First-principles data

Mn3Al10 in P63/mmc, As substituting for Al (12-fold site), 1 in 20
functional: HSE06
N(E) within ~0.4 eV of EF: 0.340 states/eV per atom
spin polarization ratio near the Fermi energy: -0.92 %
total spin magnetic moment of the cell: 19.37 μ_B
largest atomic spin magnetic moment: 3.608 μ_B

tetragonal intermetallic Ta4Pt5Zn in P4/mmm, no. 123, Pd-on-Pt substitution (Pd_{Pt}) (site 1 of 3), 20% Pd substitution
functional: LDA+SOC
N(E) within ~0.4 eV of EF: 0.557 states/eV per atom